Calculated properties

BaLaGaO4 (P212121, No. 19) | r2SCAN meta-GGA | energy offset between the first and second valence bands: 0.00 eV
KZnGaF6 (Imma) | r2SCAN meta-GGA | energy offset between the first and second valence bands: 0.65 eV
Na2UMo2O10 (P212121, No. 19) | r2SCAN meta-GGA | energy offset between the first and second valence bands: 0.00 eV
RbCu3Sc2S5 (Cmcm, No. 63) | r2SCAN meta-GGA | energy offset between the first and second valence bands: 0.05 eV
K3PS3 (P213, No. 198) | r²SCAN+rVV10 | energy offset between the first and second valence bands: 0.00 eV
CsCuZnSe2 (Cmme, No. 67) | r²SCAN+rVV10 | energy offset between the first and second valence bands: 0.16 eV
PbTi2O5 (Pmmn, No. 59) | r2SCAN meta-GGA | energy offset between the first and second valence bands: 0.04 eV
BaAgZrF7 (Pnma, No. 62) | r2SCAN meta-GGA | energy offset between the first and second valence bands: 0.00 eV
CsRbBi (R3m) | r²SCAN+rVV10 | energy offset between the first and second valence bands: 0.00 eV
Tl3BO3 (P63/m) | r2SCAN meta-GGA | energy offset between the first and second valence bands: 0.92 eV
C4H5N3S (P21/c, No. 14) | r²SCAN+rVV10 | energy offset between the first and second valence bands: 0.00 eV
Ra2HfSnO6 (Fm-3m, No. 225) | r2SCAN meta-GGA | energy offset between the first and second valence bands: 0.00 eV
C28H26N4S4 (P-1, No. 2) | r²SCAN+rVV10 | energy offset between the first and second valence bands: 0.39 eV
K2ErBiSe4 (P2/m) | r²SCAN+rVV10 | energy offset between the first and second valence bands: 0.29 eV
ordered In0.5Ga0.5N (Pmc21, No. 26) | r2SCAN meta-GGA | energy offset between the first and second valence bands: 0.03 eV
CoBO3 (R-3c) | r²SCAN+U | energy offset between the first and second valence bands: 0.25 eV
BrCl (Cmcm, No. 63) | r²SCAN+rVV10 | energy offset between the first and second valence bands: 0.98 eV
NaYZnCl6 (P-31c) | r²SCAN+rVV10 | energy offset between the first and second valence bands: 0.00 eV
CsRbSiTe2Se (C2/m) | r²SCAN+rVV10 | energy offset between the first and second valence bands: 0.00 eV
SrCu2Se2 (Fddd, No. 70) | r2SCAN meta-GGA | energy offset between the first and second valence bands: 0.21 eV
Sr3SnSe4 (P4/mmm, No. 123) | r²SCAN+rVV10 | energy offset between the first and second valence bands: 1.77 eV
Na2PbZnF8 (Cmmm, No. 65) | r2SCAN meta-GGA | energy offset between the first and second valence bands: 0.36 eV
Ba2BeN2 (I4/mmm) | r2SCAN meta-GGA | energy offset between the first and second valence bands: 0.00 eV
Ca2ErPaSb4 (P2/m, No. 10) | r²SCAN+rVV10 | energy offset between the first and second valence bands: 0.00 eV